With r²SCAN, we obtain for the Sb-doped (101̄2)[12̄10] symmetric tilt GB in hcp Ru (1 solute atom per 0.69 nm²) (remark: not checked against measurements) a free-surface segregation energy from a substitutional site in bulk Ru (negative if bound) (solute at its most stable site on either fracture surface) of -3.56 eV.